- amorphous In-Zn-O with In:Zn = 1:1, O atom (of a hydroxyl; neighbours Zn at 2.00 Å (which has 4 O), In at 2.20 Å (5 O), In at 2.22 Å (5 O); H at 1.009 Å; 1.01 Å from the defect) at an O vacancy holding two H (charge +2; as one H on metal and a hydroxyl; the missing O was bonded to 2 In and 2 Zn; nearest metals Zn at 1.9 Å, In at 2.1 Å, Zn at 2.6 Å, In at 3.0 Å and In at 3.6 Å): LAK ΔSCF on r2SCAN geometries (remark: a learned potential made the glass; without the cell's charged background, about 0.2 eV higher per unit of positive charge) core-level O 1s binding-energy shift (relative to its element's mean in the defect-free film) 1.75 eV
- amorphous In-Ga-Zn oxide (In:Ga:Zn = 2:3:1), O atom (neighbours Ga at 1.83 Å (which has 4 O), In at 2.11 Å (6 O), In at 2.19 Å (6 O)), defect-free, quenched sample 3: r2SCAN ΔSCF (remark: not checked against measurements; a learned potential made the glass) core-level O 1s binding-energy shift (relative to its element's mean in the defect-free film) -0.61 eV
- hafnium zirconium oxide HfZrO4 (space group Pc, no. 7), (La_Zr + W_Hf) complex, polar orthorhombic phase, Hf and Zr in alternate (001) planes, charge +1, atom: O with 1 W at 1.84 Å, 1 Hf at 2.36 Å and 1 Zr at 2.39 Å, 1.8 Å from the defect: r2SCAN ΔSCF (remark: such values missed their lab check) core-level O 1s binding-energy shift (relative to the same site in the perfect crystal) 1.11 eV, core-level O 1s binding-energy shift (relative to the mean over O's sites in the perfect crystal) 0.89 eV, initial-state part of the O 1s shift (relative to the same site in the perfect crystal) 1.53 eV, final-state (screening) part of the O 1s shift (relative to the same site in the perfect crystal) -0.42 eV
- a-InGaZnO4 (cooling rate 3 K/ps), O atom (neighbours Zn at 1.90 Å (which has 5 O), Zn at 2.00 Å (4 O), In at 2.13 Å (5 O); 2.42 Å from the defect) at an O vacancy with one H 2.4 Å away (charge -1; as H on metal; the missing O was bonded to 2 Ga and 1 Zn; the metals nearest to the vacant site are Zn at 1.4 Å, Ga at 1.4 Å, Ga at 2.0 Å, Zn at 3.4 Å and Zn at 3.7 Å): LAK ΔSCF on r2SCAN geometries (remark: not checked against measurements; a learned potential made the glass; it may ionize in a larger cell; metals trap two of the electrons, and in HSE06 such forms are almost never as stable as charge +1; without the cell's charged background, about 0.2 eV higher per unit of positive charge) core-level O 1s binding-energy shift (relative to its element's mean in the defect-free film) -1.19 eV
- amorphous In-Zn oxide (In:Zn = 2:1), O atom (neighbours In at 2.08 Å (which has 5 O), In at 2.15 Å (6 O), In at 2.19 Å (6 O), In at 2.23 Å (6 O)), defect-free, quenched sample 4: r2SCAN ΔSCF (remark: not checked against measurements; a learned potential made the glass) core-level O 1s binding-energy shift (relative to its element's mean in the defect-free film) 0.06 eV
- amorphous Ga-Zn oxide (Ga:Zn = 5:1), O atom (neighbours Ga at 1.85 Å (which has 4 O), Ga at 1.90 Å (4 O), Ga at 1.91 Å (5 O); 2.31 Å from the defect) at an O vacancy with one H 2.1 Å away (charge -1; as H on metal; the missing O was bonded to 3 Ga; the metals nearest to the vacant site are Ga at 1.5 Å, Ga at 1.7 Å, Ga at 2.5 Å, Ga at 3.5 Å and Zn at 3.5 Å): HSE06 ΔSCF on r2SCAN geometries (remark: not checked against measurements; a learned potential made the glass; metals trap two of the electrons; without the cell's charged background, about 0.2 eV higher per unit of positive charge) core-level O 1s binding-energy shift (relative to its element's mean in the defect-free film) -0.59 eV
- SiO2/Si(001) stack, O atom (bonded to 2 Si at 1.63 to 1.65 Å with an angle of 135°; 3.3 Å from the defect's centre; 0.2 Å into the amorphous SiO2 from the interface) at a Si dangling bond (backed by three Si, a centre of the Pb family) (charge 0; spin moment 1 μB; 1.0 Å into the Si from the interface) in a stack: HSE06 ΔSCF (remark: atoms' shifts narrowly missed their lab check; one small model of the interface; the mean of any spin-split line) core-level O 1s binding-energy shift (relative to the same atom without the defect) -0.10 eV
- Al2O3/Si(001) stack, O atom (bonded to 3 Al at 1.82 to 2.11 Å; 4.7 Å from the defect's centre; 6.7 Å into the amorphous Al2O3 from the interface) at an O vacancy (charge +2; 3.8 Å into the amorphous Al2O3 from the interface) in a stack: PBEsol ΔSCF on HSE06 geometries (remark: atoms' shifts narrowly missed their lab check; one small model of the interface; includes a wider rearrangement of the stack; an unsure alignment; a final state kept from drawing electrons into an empty level) core-level O 1s binding-energy shift (relative to the mean line inside the amorphous Al2O3 without the defect) 0.89 eV, initial-state part of the O 1s shift (relative to the mean line inside the amorphous Al2O3 without the defect) 1.24 eV, final-state (screening) part of the O 1s shift (relative to the mean line inside the amorphous Al2O3 without the defect) -0.35 eV
- amorphous SiO2 with surface densities of 2.1 OSi(CH3)3 and 2.1 OH per nm², O atom (in C11H20O2; bonded to C, and to Si of the surface; accepting an H bond from O) of reacted 2,2,6,6-tetramethyl-3,5-heptanedione (enol) (turned into C12H23O2 (with CH3 from the slab, on Si)), surface coverage 0.69 nm⁻²: PBEsol ΔSCF on r2SCAN+rVV10 geometries (remark: not checked against measurements; one small patch, and a learned potential made the glass; the surface is metastable, as it has a lower form; other products may be lower) core-level O 1s binding-energy shift (relative to O bonded to C in gaseous Hthd) -0.48 eV
- orthorhombic Hf0.5Zr0.5O2 between W(001) electrodes with 6.0 more O per nm², O atom (bonded to 2 Zr at 2.13 to 2.23 Å and 2 Hf at 2.16 to 2.23 Å; 2.8 Å from the defect's centre; 4.1 Å into the orthorhombic Hf0.5Zr0.5O2 from the electrode's outer plane that the polarization points towards) at interstitial F (2.5 Å into the orthorhombic Hf0.5Zr0.5O2 from the electrode's outer plane that the polarization points towards) in a stack: LAK ΔSCF on r2SCAN geometries (remark: atoms' shifts narrowly missed their lab check; one small model of the interface; the stack has a lower, rebuilt form; includes a wider rearrangement of the stack) core-level O 1s binding-energy shift (relative to the same atom without the defect) -0.43 eV
- β-Ga2O3 (space group C2/m), In on Ga's site next to Zn on Ga's site, charge -1, on the Ga site with 6 O at 1.94 to 2.07 Å, atom: O with 2 Ga at 1.84 to 2.01 Å, 1 In at 2.12 Å and 1 Zn at 2.21 Å, 2.1 Å from the defect: HSE06 ΔSCF on r2SCAN geometries (remark: such values missed their lab check) core-level O 1s binding-energy shift (relative to the same site in the perfect crystal) -0.79 eV, core-level O 1s binding-energy shift (relative to the mean over O's sites in the perfect crystal) -0.69 eV
- amorphous In-Zn-O with In:Zn = 1:2, O atom (neighbours Zn at 1.95 Å (which has 4 O), Zn at 2.00 Å (4 O), In at 2.10 Å (5 O), Zn at 2.45 Å (3 O); 3.34 Å from the defect) at an O vacancy (charge 0; the missing O was bonded to 1 In and 2 Zn; nearest metals Zn at 1.6 Å, Zn at 1.6 Å, In at 1.9 Å, Zn at 3.3 Å and Zn at 3.4 Å): LAK ΔSCF on r2SCAN geometries (remark: not checked against measurements; a learned potential made the glass) core-level O 1s binding-energy shift (relative to its element's mean in the defect-free film) 0.15 eV
- a-HfO2 on a-InGa3Zn2O8, O atom (bonded to 1 H at 0.97 Å, 1 Ga at 1.95 Å, 1 Hf at 2.25 Å and 1 In at 2.29 Å; bonded to the added H; 2.0 Å into the amorphous InGa3Zn2O8 from the interface) at a Ga vacancy with added 3 H (charge 0; 2.5 Å into the amorphous InGa3Zn2O8 from the interface) in a stack: r2SCAN ΔSCF on HSE06 geometries (remark: atoms' shifts narrowly missed their lab check; one small model of the interface) core-level O 1s binding-energy shift (relative to the same atom without the defect) 1.15 eV
- cubic Y2O3, (Hf_Y + V_Y) complex, charge -2, on the Y site with 6 O at 2.28 Å and the Y site with 6 O at 2.25 to 2.33 Å, atom: O with 1 Hf at 2.07 Å, 2 Y at 2.18 to 2.19 Å and 1 O at 2.69 Å, 2.1 Å from the defect: r2SCAN ΔSCF (remark: such values missed their lab check) core-level O 1s binding-energy shift (relative to the perfect crystal) -0.77 eV, initial-state part of the O 1s shift (relative to the perfect crystal) -0.78 eV, final-state (screening) part of the O 1s shift (relative to the perfect crystal) 0.01 eV
- amorphous In-Ga oxide (In:Ga = 1:5), O atom (of a hydroxyl; neighbours Ga at 1.94 Å (which has 5 O), Ga at 2.02 Å (5 O); H at 0.974 Å; 0.97 Å from the defect) at interstitial H (charge +1; as a hydroxyl; nearest metals Ga at 2.4 Å, Ga at 2.5 Å, Ga at 2.9 Å, In at 3.0 Å and Ga at 3.1 Å): HSE06 ΔSCF on r2SCAN geometries (remark: a learned potential made the glass; includes a lasting rearrangement of the glass; without the cell's charged background, about 0.2 eV higher per unit of positive charge) core-level O 1s binding-energy shift (relative to its element's mean in the defect-free film) 1.20 eV
- amorphous In-Ga-Zn oxide (In:Ga:Zn = 1:4:1), O atom (neighbours Ga at 1.84 Å (which has 4 O), Ga at 1.88 Å (5 O), Ga at 1.93 Å (5 O)), defect-free, quenched sample 8: r2SCAN ΔSCF (remark: not checked against measurements; a learned potential made the glass) core-level O 1s binding-energy shift (relative to its element's mean in the defect-free film) 0.15 eV
- monoclinic HfO2 (space group P21/c), Sc on Hf's site next to interstitial Cu, charge 0, atom: O with 1 Cu at 2.05 Å, 3 Hf at 2.18 to 2.28 Å and 1 Sc at 2.28 Å, 2.0 Å from the defect: PBEsol ΔSCF on r2SCAN geometries (remark: such values missed their lab check) core-level O 1s binding-energy shift (relative to the same site in the perfect crystal) 0.09 eV, core-level O 1s binding-energy shift (relative to the mean over O's sites in the perfect crystal) 0.33 eV
- In-Ga-Zn oxide (amorphous, 3:2:1 metal atomic ratio), O atom (neighbours Ga at 1.86 Å (which has 4 O), In at 2.16 Å (5 O), In at 2.46 Å (6 O); 2.06 Å from the defect) at an O vacancy (charge +2; the missing O was bonded to 2 In and 1 Ga; nearest metals Ga at 2.1 Å, In at 2.4 Å, In at 2.4 Å, In at 3.5 Å and Ga at 3.7 Å): r2SCAN ΔSCF (remark: not checked against measurements; a learned potential made the glass; without the cell's charged background, about 0.2 eV higher per unit of positive charge) core-level O 1s binding-energy shift (relative to its element's mean in the defect-free film) 0.12 eV
- monoclinic HfO2(010) between TiN(001) electrodes with 7.5 more O per nm², O atom (bonded to 2 Ti at 1.92 to 1.94 Å and 1 Hf at 2.10 Å; bonded to the added Ti; 2.0 Å into the monoclinic HfO2(010) from the electrode's outer plane) at Ti on Hf's site (2.9 Å into the monoclinic HfO2(010) from the electrode's outer plane) in a stack: r2SCAN ΔSCF (remark: atoms' shifts narrowly missed their lab check; one small model of the interface) core-level O 1s binding-energy shift (relative to the same atom without the defect) 0.05 eV
- monoclinic HfO2(010) between Mo(110) electrodes with 5.6 more O per nm², O atom (bonded to 1 Ti at 1.92 Å, 1 Mo at 2.01 Å and 1 Hf at 2.05 Å; bonded to the added Ti; 1.9 Å into the monoclinic HfO2(010) from the electrode's outer plane) at Ti on Hf's site (3.2 Å into the monoclinic HfO2(010) from the electrode's outer plane) in a stack: LAK ΔSCF on r2SCAN geometries (remark: atoms' shifts narrowly missed their lab check; one small model of the interface) core-level O 1s binding-energy shift (relative to the same atom without the defect) -0.01 eV
- a-HfO2 on monolayer WS2, O atom (bonded to 4 Hf at 2.08 to 2.41 Å; 4.6 Å from the defect's centre; 5.2 Å into the amorphous HfO2 from the other interface) at an O vacancy (charge +2; 4.2 Å into the amorphous HfO2 from the interface) in a stack: r2SCAN ΔSCF on HSE06+D3(BJ) geometries (remark: atoms' shifts narrowly missed their lab check; one small model of the interface) core-level O 1s binding-energy shift (relative to the mean line inside the amorphous HfO2 without the defect) 0.78 eV
- a-Al2O3 on a-SiO2, O atom (bonded to 3 Al at 1.76 to 1.82 Å; 2.6 Å from the defect's centre; 2.9 Å into the amorphous Al2O3 from the interface) at an O vacancy (charge 0; 5.2 Å into the amorphous Al2O3 from the interface) in a stack: PBEsol ΔSCF on HSE06 geometries (remark: atoms' shifts narrowly missed their lab check; one small model of the interface) core-level O 1s binding-energy shift (relative to the mean line inside the amorphous Al2O3 without the defect) 0.59 eV, initial-state part of the O 1s shift (relative to the mean line inside the amorphous Al2O3 without the defect) 0.73 eV, final-state (screening) part of the O 1s shift (relative to the mean line inside the amorphous Al2O3 without the defect) -0.14 eV
- α-Al2O3, (Ca_Al + V_O) complex, charge +1, atom: O with 3 Al at 1.82 to 1.90 Å and 1 Ca at 2.49 Å, 2.5 Å from the defect: r2SCAN ΔSCF (remark: such values missed their lab check) core-level O 1s binding-energy shift (relative to the perfect crystal) -0.49 eV, initial-state part of the O 1s shift (relative to the perfect crystal) -0.46 eV, final-state (screening) part of the O 1s shift (relative to the perfect crystal) -0.03 eV
- amorphous HfO2 on amorphous In2O3, O atom (bonded to 4 In at 2.08 to 2.31 Å; 2.1 Å from the defect's centre; 3.2 Å into the amorphous In2O3 from the interface) at an O vacancy (charge +2; 1.3 Å into the amorphous In2O3 from the interface) in a stack: r2SCAN ΔSCF on HSE06 geometries (remark: atoms' shifts narrowly missed their lab check; one small model of the interface; includes a wider rearrangement of the stack) core-level O 1s binding-energy shift (relative to the same atom without the defect) 1.04 eV
- amorphous Ga-Zn-O with Ga:Zn = 1:2, O atom (of a hydroxyl; neighbours Ga at 1.91 Å (which has 4 O), Zn at 1.96 Å (3 O), Zn at 2.18 Å (5 O); H at 1.008 Å; 1.01 Å from the defect) at an O vacancy holding two H (charge +2; as one H on metal and a hydroxyl; the missing O was bonded to 1 Ga and 3 Zn; nearest metals Zn at 1.7 Å, Zn at 2.0 Å, Zn at 2.9 Å, Ga at 3.0 Å and Zn at 3.1 Å): HSE06 ΔSCF on r2SCAN geometries (remark: a learned potential made the glass; includes a lasting rearrangement of the glass; without the cell's charged background, about 0.2 eV higher per unit of positive charge) core-level O 1s binding-energy shift (relative to its element's mean in the defect-free film) 1.38 eV
- magnesium oxide MgO (space group Fm-3m, no. 225), (Al_Mg + V_O) complex, charge +1, atom: O with 1 Al at 1.94 Å and 5 Mg at 2.12 to 2.26 Å, 1.9 Å from the defect: r2SCAN ΔSCF (remark: such values missed their lab check) core-level O 1s binding-energy shift (relative to the perfect crystal) 0.78 eV, initial-state part of the O 1s shift (relative to the perfect crystal) 0.83 eV, final-state (screening) part of the O 1s shift (relative to the perfect crystal) -0.05 eV
- a-Al2O3 on a-In3GaZn2O8, O atom (bonded to 1 Ga at 1.91 Å, 1 Zn at 1.94 Å and 1 In at 2.24 Å; 3.0 Å from the defect's centre; 2.6 Å into the amorphous In3GaZn2O8 from the interface) at an O vacancy with added N (charge +1; 0.1 Å into the amorphous In3GaZn2O8 from the interface) in a stack: r2SCAN ΔSCF on HSE06 geometries (remark: atoms' shifts narrowly missed their lab check; one small model of the interface) core-level O 1s binding-energy shift (relative to the same atom without the defect) 0.23 eV
- a-HfO2 on a-Al2O3, O atom (bonded to 3 Al at 1.77 to 1.92 Å; 4.6 Å from the defect's centre; 2.5 Å into the amorphous Al2O3 from the interface) at an O vacancy (charge +2; 0.1 Å into the amorphous Al2O3 from the interface) in a stack: PBEsol ΔSCF on HSE06 geometries (remark: atoms' shifts narrowly missed their lab check; one small model of the interface; includes a wider rearrangement of the stack; atoms move off their sites; a lower structure may be missing) core-level O 1s binding-energy shift (relative to the same atom without the defect) 1.11 eV, initial-state part of the O 1s shift (relative to the same atom without the defect) 1.16 eV, final-state (screening) part of the O 1s shift (relative to the same atom without the defect) -0.05 eV
- amorphous In-Ga-O with In:Ga = 1:2, O atom (neighbours Ga at 1.88 Å (which has 5 O), Ga at 2.08 Å (5 O), In at 2.17 Å (5 O), In at 2.34 Å (5 O); 1.56 Å from the defect) at an O vacancy (charge +2; the missing O was bonded to 2 In and 1 Ga; nearest metals Ga at 2.0 Å, In at 2.1 Å, In at 2.5 Å, In at 3.0 Å and In at 3.2 Å): HSE06 ΔSCF on r2SCAN geometries (remark: not checked against measurements; a learned potential made the glass; without the cell's charged background, about 0.2 eV higher per unit of positive charge) core-level O 1s binding-energy shift (relative to its element's mean in the defect-free film) 0.54 eV
- pristine (0001) facet of hexagonal-phase La2O3, O atom (bonded to H and C, and to La of the surface; donating an H bond to O) of intact adsorbed hexafluoroacetylacetone (enol), surface coverage 0.83 nm⁻²: HSE06 ΔSCF on r2SCAN+rVV10 geometries (remark: not checked against measurements; a little less sure, as it converged slowly) core-level O 1s binding-energy shift (relative to O bonded to H and C in gaseous Hhfac) -3.03 eV
- a-SiO2 on a-InGaZnO4, O atom (bonded to 2 Si at 1.62 Å with an angle of 123°; 4.8 Å from the defect's centre; 5.7 Å into the amorphous SiO2 from the interface) at an O vacancy (charge 0; 3.2 Å into the amorphous SiO2 from the interface) in a stack: PBEsol ΔSCF on HSE06 geometries (remark: atoms' shifts narrowly missed their lab check; one small model of the interface; includes this model's interface dipole) core-level O 1s binding-energy shift (relative to the mean line inside the amorphous InGaZnO4 without the defect) 1.41 eV, initial-state part of the O 1s shift (relative to the mean line inside the amorphous InGaZnO4 without the defect) -0.47 eV, final-state (screening) part of the O 1s shift (relative to the mean line inside the amorphous InGaZnO4 without the defect) 1.88 eV
- a-Al2O3 on a-InGaZn4O7, O atom (bonded to 2 Ga at 1.89 to 1.99 Å, 1 Al at 1.93 Å and 1 Zn at 2.16 Å; 3.0 Å from the defect's centre; 0.9 Å into the amorphous InGaZn4O7 from the interface) at an O vacancy with added F (charge +1; 0.3 Å into the amorphous Al2O3 from the interface) in a stack: r2SCAN ΔSCF on HSE06 geometries (remark: atoms' shifts narrowly missed their lab check; one small model of the interface) core-level O 1s binding-energy shift (relative to the same atom without the defect) 0.75 eV